A Ga atom (bonded to 3 N at 1.96 to 2.00 Å; 1.9 Å from the defect's centre; 1.6 Å into the GaN from the interface at the N face (000-1) of GaN) at an N vacancy (charge 0; spin moment 1 μB; 0.9 Å into the GaN from the interface at the N face (000-1) of GaN) in a stack of fully strained Al0.25Ga0.75N epilayer on GaN(0001) was studied in HSE06 (remark: one small model of the interface; the alloy is an ordered stand-in), where its ground-state IAO charge of Ga equals 0.60 e.
A Ga atom (bonded to 1 H at 1.76 Å and 4 N at 1.99 to 2.03 Å; bonded to the added H; 1.6 Å into the GaN from the interface at the N face (000-1) of GaN) at interstitial H (charge -1; 2.2 Å into the GaN from the interface at the N face (000-1) of GaN) in a stack of Al2O3/GaN(0001) was studied in HSE06 (remark: one small model of the interface; the glass has partly ordered), where its ground-state IAO charge of Ga equals 0.82 e.
Within HSE06, a Ga atom (bonded to 4 O at 1.81 to 1.90 Å; 2.5 Å from the defect's centre; 3.3 Å into the amorphous In3GaZn2O8 from the interface) at an O vacancy (charge +2; 2.8 Å into the amorphous In3GaZn2O8 from the interface) in a stack of a-Al2O3-coated a-In3GaZn2O8 (remark: one small model of the interface; includes a wider rearrangement of the stack; atoms move off their sites) is found to have a ground-state IAO charge of Ga of 1.06 e.
A Ga atom (bonded to 4 O at 1.76 to 1.92 Å; 5.9 Å from the defect's centre; 2.2 Å into the amorphous InGaZnO4 from the interface) at C on O's site with added H (charge +4; spin moment 1 μB; 0.4 Å into the amorphous InGaZnO4 from the interface) in a stack of a-Al2O3-coated a-InGaZnO4 was studied in HSE06 (remark: one small model of the interface; includes a wider rearrangement of the stack; atoms move off their sites; a lower structure may be missing), where its ground-state IAO charge of Ga equals 1.01 e.